DFT results

Task: estimate the rMGGAC result for Mg3BN3 (P4/mmm) (-2% biaxial strain in the (001) plane).
Answer: calculated smallest direct gap 1.225 eV

Task: estimate the HSE06@PBE result for RbNaS (P4/nmm) (-0.5% uniaxial strain along [001]).
Answer: calculated smallest direct gap 3.550 eV